crystal	space group	case	experimental value	functional	remark	surface energy [J/m2]
brookite TiO2	Pbca	(010) surface, 4.6 Å film	TiO2 (brookite, Pbca): mean surface energy = 1 J/m² (calorimetry)	Buckingham (force field)	-	2.1
Nb2Co7	C2/m	(001) surface, 5.8 Å film	-	HSE03	doubtful: it includes the strain energy of another functional's geometry	2.2
Ca3Pd2Sn3 (010) surface	C2/m, no. 12	9.2 Å thin film	-	AM05	doubtful: it includes the strain energy of another functional's geometry	1.0
TiTaAl (10-10) surface	P63/mmc, no. 194	3.9 Å thin film	-	SCAN+rVV10	doubtful: it includes the strain energy of another functional's geometry	2.6
TaW2 (001) surface	C2/m, no. 12	6.1 Å thin film	-	r2SCAN	-	3.6
La2Pd2Sn (100) surface	P4/mbm, no. 127	15.6 Å thin film	-	SevenNet-l3i5 (machine-learned potential)	-	0.8
Fe6Ge2P	P-62m	(10-10) surface, 21.8 Å film	-	r2SCAN	-	1.5
Fr2AgAuCl6 (100) surface	I4/mmm, no. 139	14.5 Å thin film	-	r2SCAN	-	0.2
Pt3In (0001) surface	P63/mmc, no. 194	4.6 Å thin film	-	r²SCAN+rVV10	-	1.7
CaPtP	P-6m2	(11-20) surface, 4.0 Å film	-	vdW-DF	doubtful: it includes the strain energy of another functional's geometry	1.1
Fr4RbBr5 (100) surface	Immm, no. 71	7.7 Å thin film	-	r2SCAN	-	0.2
Pd3Ag4	Immm	(010) surface, 4.0 Å film	-	r2SCAN	-	1.4
hexagonal ZrO (10-10) surface	-	16.7 Å thin film	-	r2SCAN	-	2.5
TiCuB (001) surface	Cmcm, no. 63	7.5 Å thin film	-	MS1	doubtful: it includes the strain energy of another functional's geometry	2.9
FeCo5 (10-10) surface	P-62m, no. 189	7.4 Å thin film	-	LDA	doubtful: it includes the strain energy of another functional's geometry	3.5
Ru6Al5P (001) surface	Immm, no. 71	18.8 Å thin film	-	PBEsol	-	2.5